Relaxed structures from a DFT study of these cases:
- bis(N,N'-diisopropylacetamidinato)cobalt adsorbed on a full inhibitor layer of (dimethylamino)trimethylsilane (bound by SiMe3(NMe2) + H* → SiC3H9* + C2H7N; 2.8 per nm²) on amorphous SiO2 with 4.1 OH per nm²
- the reaction O-H* + Co(iPr-amd)2 → O-Co(iPr-amd)* + HiPr-amd (Co(iPr-amd)2 = bis(N,N'-diisopropylacetamidinato)cobalt) at a full inhibitor layer of (dimethylamino)trimethylsilane (bound by SiMe3(NMe2) + H* → SiC3H9* + C2H7N; 2.8 per nm²) on amorphous SiO2 with 4.1 OH per nm²
- the reaction O-[C3H9Si]* + Co(iPr-amd)2 → O-Co(iPr-amd)* + [C3H9Si]iPr-amd (Co(iPr-amd)2 = bis(N,N'-diisopropylacetamidinato)cobalt) at a full inhibitor layer of (dimethylamino)trimethylsilane (bound by SiMe3(NMe2) + H* → SiC3H9* + C2H7N; 2.8 per nm²) on amorphous SiO2 with 4.1 OH per nm²
- bis(N,N'-diisopropylacetamidinato)cobalt adsorbed on a full inhibitor layer of (dimethylamino)trimethylsilane (bound by SiMe3(NMe2) + H* → SiC3H9* + C2H7N; 2.8 per nm²), less one molecule per cell, on amorphous SiO2 with 4.1 OH per nm²
- the reaction O-H* + Co(iPr-amd)2 → O-Co(iPr-amd)* + HiPr-amd (Co(iPr-amd)2 = bis(N,N'-diisopropylacetamidinato)cobalt) at a full inhibitor layer of (dimethylamino)trimethylsilane (bound by SiMe3(NMe2) + H* → SiC3H9* + C2H7N; 2.8 per nm²), less one molecule per cell, on amorphous SiO2 with 4.1 OH per nm²
- the reaction O-[C3H9Si]* + Co(iPr-amd)2 → O-Co(iPr-amd)* + [C3H9Si]iPr-amd (Co(iPr-amd)2 = bis(N,N'-diisopropylacetamidinato)cobalt) at a full inhibitor layer of (dimethylamino)trimethylsilane (bound by SiMe3(NMe2) + H* → SiC3H9* + C2H7N; 2.8 per nm²), less one molecule per cell, on amorphous SiO2 with 4.1 OH per nm²

They can include metastable forms and reference structures, such as a clean host or a free molecule. Learned potentials proposed many of the starting structures, and made any amorphous part.

A slab (C25CoH70N4O60Si32, net moment 3 μB), relaxed in r2SCAN+rVV10 with the first 34 atoms held:
192
Lattice="12.0481 0 0 -0.1842 12.0409 0 0 0 30" pbc="T T F"
H 6.495 8.504 6
H 1.397 2.37 6.221
H 5.891 4.253 6.189
H 11.44 11.547 6.236
O 0.269 11.591 6.618
O 0.771 2.226 6.933
O 8.161 3.645 7.092
H 10.633 4.226 7.212
Si 6.606 3.958 7.436
Si 6.571 8.685 7.449
Si 0.771 0.764 7.654
O 7.192 10.182 7.744
H 2.94 4.14 7.884
Si 9.444 3.98 8.027
O 5.941 2.668 8.148
O 7.549 7.546 8.092
O 5.076 8.57 8.086
O 2.237 0.405 8.21
O 6.488 5.182 8.481
O 9.145 0.083 8.704
O 11.695 0.874 8.784
O 9.067 5.368 8.81
O 3.884 10.753 8.875
O 9.703 2.679 8.951
Si 7.654 6.183 8.968
Si 7.948 10.878 9.001
Si 3.326 0.06 9.346
Si 10.2 1.178 9.301
Si 4.285 9.267 9.312
O 8.806 9.659 9.647
O 2.968 8.441 9.835
O 6.863 11.426 10.101
O 5.329 9.28 10.562
O 2.308 11.819 10.685
Si 3.033 4.296 9.334
O 3.097 5.893 9.458
O 4.487 1.149 9.666
Si 5.38 2.501 9.664
O 4.384 3.715 10.007
O 1.797 3.641 10.159
O 7.27 6.481 10.501
Si 2.878 7.017 10.564
O 6.6 2.629 10.744
O 10.335 1.055 10.908
O 1.425 6.759 11.231
Si 9.178 9.472 11.223
O 10.639 10.042 11.51
O 11.76 3.185 11.607
O 4.127 7.059 11.61
Si 1.321 3.316 11.678
O 9.001 7.948 11.719
Si 7.088 11.463 11.718
O 9.122 3.107 11.889
Si 7.643 7.09 11.939
Si 4.967 8.425 11.932
Si 10.523 2.229 12.014
Si 7.632 2.415 11.976
Si 1.957 0.312 12.104
O 7.934 0.84 12.053
O 8.132 10.319 12.107
O 2.018 1.939 12.202
O 0.252 11.891 12.283
O 6.403 7.979 12.529
O 1.701 4.578 12.654
Si 1.17 6.121 12.701
Si 11.393 10.661 12.798
O 5.854 11.288 12.756
O 4.002 9.291 12.898
O 7.906 5.901 12.981
O 11.684 6.164 13.226
O 0.313 9.427 13.226
O 2.646 11.617 13.242
O 7.087 2.833 13.434
O 10.792 1.745 13.524
H 9.335 3.857 13.595
O 1.92 7.191 13.685
Si 3.299 10.319 13.939
O 10.4 11.235 13.944
Si 1.121 8.501 14.268
Si 8.545 5.688 14.45
Si 5.854 11.379 14.401
O 9.337 4.271 14.473
Si 10.313 0.664 14.694
O 9.653 6.856 14.721
O 6.17 0.87 14.834
O 8.725 1.071 14.818
Si 7.378 1.953 14.798
Si 11.235 6.547 14.765
H 4.272 2.901 14.933
H 5.616 7.576 14.906
O 2.253 9.486 14.867
O 4.404 10.898 14.941
H 4.841 4.558 15.133
O 6.909 10.402 15.116
O 0.006 7.872 15.266
O 7.438 5.723 15.621
C 4.479 3.677 15.673
H 11.161 4.562 15.707
O 11.64 5.392 15.817
H 7.013 6.568 15.793
C 5.445 8.014 15.892
H 4.438 8.435 15.877
O 7.193 2.934 16.047
H 8.947 8.561 16.025
O 11.019 0.704 16.108
H 3.539 3.955 16.152
H 3.013 1.543 16.305
Si 6.642 9.37 16.394
H 1.524 0.61 16.461
H 5.413 7.212 16.638
H 9.677 3.084 16.813
H 1.55 3.843 16.8
H 0.122 9.834 16.75
Si 5.793 3.185 16.901
C 8.337 8.828 16.886
C 2.417 0.948 16.999
H 0.047 2.972 17.017
H 5.063 0.837 17.079
H 1.765 8.17 17.208
H 3.005 0.075 17.276
H 8.929 4.567 17.4
H 2.571 9.72 17.381
H 8.806 9.689 17.374
C 0.897 3.396 17.554
H 8.351 7.996 17.595
H 4.865 10.658 17.551
C 5.577 1.527 17.742
C 9.537 3.711 17.693
H 11.389 7.838 17.816
C 1.809 9.075 17.816
C 0.417 9.698 17.795
C 5.812 10.202 17.843
H 6.582 1.125 17.89
H 6.88 5.159 17.942
H 10.502 4.085 18.027
Co 10.917 0.454 18.08
C 5.975 4.584 18.138
H 5.125 5.267 18.052
H 0.552 4.204 18.196
H 6.437 10.968 18.304
Si 1.824 2.038 18.391
C 11.467 8.738 18.426
N 0.228 11.042 18.359
H 7.822 2.771 18.515
H 10.49 9.203 18.499
H 5.598 9.438 18.598
H 5.071 1.523 18.703
C 8.864 2.933 18.807
H 2.109 8.771 18.818
H 3.801 3.421 18.897
N 9.503 1.626 18.958
H 6.01 4.231 19.17
H 2.914 10.753 19.217
C 0.962 11.642 19.21
N 0.764 0.972 19.386
H 11.794 8.447 19.428
C 3.111 2.831 19.5
C 8.99 0.694 19.771
H 9.046 8.772 19.776
N 9.482 11.6 19.811
H 11.44 3.113 19.862
H 8.131 4.63 19.924
H 7.537 9.676 19.881
C 2.18 11.125 19.928
H 3.702 2.135 20.096
C 8.843 3.816 20.069
H 7.139 1.735 20.171
H 2.627 3.528 20.185
H 9.815 4.272 20.248
C 8.439 9.401 20.426
H 2.645 11.915 20.506
H 7.113 0.013 20.563
C 7.727 0.915 20.573
H 1.927 10.301 20.599
C 0.272 1.364 20.751
C 11.962 2.838 20.772
H 11.393 0.799 20.87
H 0.788 3.478 20.898
H 11.24 9.91 20.867
C 9.202 10.645 20.882
H 8.554 3.275 20.969
H 8.149 8.8 21.292
H 7.952 1.146 21.617
H 11.293 3.028 21.612
C 10.5 10.25 21.59
H 8.577 11.126 21.643
C 1.172 1.043 21.943
H 2.148 1.526 21.864
H 10.92 11.097 22.135
H 1.131 12.017 22.1
H 10.32 9.444 22.306
H 0.684 1.437 22.837

A slab (C14CoH44N2O60Si31, net moment 3 μB), relaxed in r2SCAN+rVV10 with the first 34 atoms held:
152
Lattice="12.0481 0 0 -0.1842 12.0409 0 0 0 30" pbc="T T F"
H 6.495 8.504 6
H 1.397 2.37 6.221
H 5.891 4.253 6.189
H 11.44 11.547 6.235
O 0.269 11.591 6.618
O 0.771 2.226 6.933
O 8.161 3.645 7.092
H 10.633 4.226 7.212
Si 6.606 3.958 7.436
Si 6.571 8.685 7.449
Si 0.771 0.764 7.654
O 7.192 10.182 7.744
H 2.94 4.14 7.884
Si 9.444 3.98 8.027
O 5.941 2.668 8.148
O 7.549 7.546 8.092
O 5.076 8.57 8.086
O 2.237 0.405 8.21
O 6.488 5.182 8.481
O 9.145 0.083 8.704
O 11.695 0.874 8.784
O 9.067 5.368 8.81
O 3.884 10.753 8.875
O 9.703 2.679 8.951
Si 7.654 6.183 8.968
Si 7.948 10.878 9.001
Si 3.326 0.06 9.346
Si 10.2 1.178 9.301
Si 4.285 9.267 9.312
O 8.806 9.659 9.647
O 2.968 8.441 9.835
O 6.863 11.426 10.101
O 5.329 9.28 10.562
O 2.308 11.819 10.685
Si 3.021 4.299 9.328
O 3.046 5.895 9.45
O 4.473 1.16 9.66
Si 5.362 2.512 9.66
O 4.381 3.739 9.993
O 1.804 3.61 10.15
O 7.305 6.461 10.518
Si 2.863 7.018 10.564
O 6.55 2.629 10.767
O 10.324 1.081 10.905
O 1.41 6.774 11.245
Si 9.194 9.485 11.222
O 11.737 3.251 11.541
O 10.667 10.031 11.527
O 4.134 7.036 11.584
Si 1.307 3.317 11.666
O 9.011 7.967 11.725
Si 7.098 11.482 11.712
O 9.05 3.176 11.8
Si 10.463 2.338 11.916
Si 4.974 8.401 11.921
Si 7.59 2.446 11.991
Si 7.671 7.086 11.955
Si 1.986 0.289 12.131
O 7.913 0.871 12.082
O 8.161 10.355 12.095
O 1.97 1.926 12.21
O 0.296 11.839 12.361
O 6.408 7.956 12.527
O 1.695 4.582 12.639
Si 1.17 6.131 12.718
O 5.845 11.276 12.716
Si 11.361 10.661 12.848
O 3.991 9.248 12.883
O 7.995 5.939 13.029
O 11.702 6.145 13.301
O 2.719 11.603 13.256
O 10.684 1.877 13.431
O 0.167 9.415 13.442
O 7.076 2.877 13.463
O 1.918 7.226 13.676
H 9.304 3.815 13.755
O 10.29 11.337 13.871
Si 3.347 10.278 13.956
Si 1.118 8.485 14.367
Si 5.902 11.373 14.358
Si 8.566 5.727 14.528
Si 10.23 0.783 14.551
O 9.272 4.262 14.61
O 6.101 0.876 14.787
Si 7.278 1.989 14.841
H 4.217 3.551 14.773
O 8.679 1.171 14.884
Si 11.308 6.466 14.874
O 9.729 6.819 14.87
O 2.271 9.49 14.893
O 4.52 10.763 14.94
H 5.061 5.085 15.01
O 7.137 10.554 14.966
O 0.116 7.751 15.418
C 4.535 4.281 15.525
H 11.162 4.427 15.639
O 7.411 5.828 15.646
O 11.69 5.215 15.83
H 9.568 9.001 15.755
O 11.118 0.911 15.854
H 6.044 8.116 15.915
H 3.626 4.694 15.974
H 7.166 6.698 15.974
O 6.998 2.886 16.137
Si 7.468 10.059 16.517
C 9.26 9.606 16.607
H 9.883 10.505 16.621
H 4.421 1.251 16.767
Si 5.585 3.453 16.821
C 6.302 8.626 16.85
H 5.353 9.004 17.238
H 2.888 10.881 17.226
H 0.511 9.866 17.303
Co 0.045 1.017 17.356
H 7.871 0.277 17.528
C 4.606 2.021 17.518
H 9.477 9.037 17.516
H 6.686 7.907 17.579
H 6.025 11.72 17.644
H 1.408 4.4 17.729
C 7.076 11.431 17.713
H 3.634 2.378 17.87
H 10.913 4.053 18.048
H 6.789 5.305 17.953
C 6.06 4.552 18.248
C 2.956 10.749 18.307
H 5.124 1.56 18.363
C 0.675 9.701 18.371
H 1.134 8.718 18.492
H 3.422 9.78 18.503
N 1.095 0.033 18.684
H 5.18 5.058 18.655
H 7.262 11.102 18.74
H 3.605 11.531 18.704
C 1.512 4.372 18.816
N 0.517 2.125 18.902
H 11.748 9.699 18.861
C 1.563 10.802 18.931
H 6.499 3.954 19.05
H 2.508 4.001 19.065
C 11.085 4.021 19.125
H 1.422 5.394 19.191
C 1.251 1.137 19.413
C 0.429 3.479 19.419
H 10.978 5.036 19.511
H 10.32 3.39 19.578
H 1.663 10.654 20.017
H 3.187 1.199 20.281
H 0.56 3.454 20.509
C 2.145 1.236 20.607
H 1.991 2.162 21.157
H 1.984 0.391 21.276

A molecule (C11H26N2Si), relaxed in r2SCAN+rVV10:
40
C11H26N2Si
Si -0.007 1.606 0.087
C 1.655 1.898 -0.719
H 1.778 2.958 -0.959
H 2.474 1.585 -0.074
H 1.737 1.333 -1.65
C -1.054 3.063 -0.482
H -2.094 3.065 -0.156
H -1.035 3.181 -1.568
H -0.585 3.957 -0.058
C 0.061 1.704 1.952
H 0.541 2.637 2.259
H 0.627 0.872 2.369
H -0.942 1.694 2.387
C -2.662 0.591 -2.036
C -2.197 -0.105 -0.759
C -3.058 0.265 0.449
N -0.762 0.088 -0.486
C 0.063 -1.019 -0.363
C -0.355 -2.308 -1.027
N 1.156 -0.841 0.285
C 2.168 -1.869 0.417
C 1.833 -2.791 1.589
C 3.519 -1.196 0.63
H -2.652 1.674 -1.935
H -3.683 0.286 -2.274
H -2.018 0.32 -2.874
H -2.342 -1.172 -0.918
H -4.106 0.031 0.252
H -2.739 -0.294 1.33
H -2.993 1.327 0.681
H -1.088 -2.847 -0.422
H -0.798 -2.13 -2.007
H 0.505 -2.963 -1.149
H 2.246 -2.484 -0.493
H 2.614 -3.54 1.735
H 1.743 -2.202 2.505
H 0.886 -3.307 1.427
H 3.486 -0.573 1.527
H 4.31 -1.938 0.749
H 3.768 -0.555 -0.216
